## 9R Li (No. 166), (0001)-oriented surface, 5.0 Å thick
TASK results
N(E) within ~0.2 eV of E$_F$: 0.459 states/eV per atom

## tetragonal AuBa$_2$F$_2$Te$_2$ (No. 115), iodine substituting for tellurium (I$_\text{Te}$), site fraction 1/8
r²SCAN results
energy of substitution: -1.4 eV

## trigonal CN$_2$Nb$_2$Ta (No. 156), neutral niobium-site vacancy (V$_\text{Nb}$) (site 1 of 4), calculated in a cell of 48 atoms
HSE03 results
N(E) within ~0.4 eV of E$_F$: 0.262 states/eV per atom

## δ-Al$_3$Pd$_2$ (No. 164), gallium substituting for palladium (Ga$_\text{Pd}$), site fraction 1/12
HSE06 results
N(E) within ~0.4 eV of E$_F$: 0.184 states/eV per atom

## triclinic CdTe$_4$Zn$_3$ (No. 1), neutral cadmium-on-zinc antisite defect (Cd$_\text{Zn}$) (site 2 of 3), 32-atom cell, chemical potentials of the pure elements
HSE06 results
remark: doubtful: it includes the strain energy of another functional's geometry
formation energy E$_f$: 0.1 eV

## orthorhombic Cu$_2$MgS$_4$Si (No. 31), boron substituting for silicon (B$_\text{Si}$), site fraction 1/4
r2SCAN+D3(BJ)-ATM results
energy of substitution: 1.4 eV

## hexagonal Cu$_2$Hf (No. 191), (10$\bar{1}$1)-oriented surface, 20.1 Å thick
r²SCAN results
surface energy γ: 1.8 J/m^2

## trigonal CdMgSSe (No. 156), (11$\bar{2}$0)-oriented surface, 10.4 Å thick
HSE06 results
average nearest-neighbor distance: 2.491 Å
slab thickness between the outermost nuclei: 8.733 Å
shortest interatomic distance d$_{min}$: 2.360 Å

## rhombohedral FGaS (No. 160), 2D sheet, 3-layer stack
r2SCAN+D3(BJ) results
cleaving energy: 1.0 J/m^2

## 4H-Ge (P63/mmc), V substituting for Ge (site 2 of 2), 1 in 32
r2SCAN+rVV10 results
remark: doubtful: the moment doesn't fit the electron count, so bands are partly filled on this k-mesh
total spin moment per cell: 2.556 μ_B
maximum atom-resolved spin moment: 2.112 μ_B

## tetragonal Ag$_2$SrZn$_2$ (No. 129), (1 0 0)-oriented surface, 8.9 Å thick
HSE06 results
remark: doubtful
N(E) within ~0.2 eV of E$_F$: 0.407 states/eV per atom

## trigonal Co$_6$NiPd (No. 156)
GGA-PBEsol results
formation energy from the elements: 0.1 eV atom⁻¹